DFT results

Q: What does DFT-PBEsol give for Cu$_3$TeS$_3$F (R3m, rhombohedral)?
A: The volume is 18.0 Å³ per atom.